DFT (PBEsol) gives Al₃CoCu₂LiScZr (Pm, No. 6) (remark: doubtful: the cell and its end members may not have kept one structure) a ΔE_mix vs. Amm2 Sc₂ZrCoCu₂Al₃ and Amm2 Li₂ZrCoCu₂Al₃ of 26.86 meV/atom.